- Cmcm Ca3VN3(010) on R-3m B(10-11): r²SCAN+rVV10 with HSE06 band edges Ev(Ca3VN3) - Ev(B) -0.983 eV, Ec(Ca3VN3) - Ec(B) -1.13 eV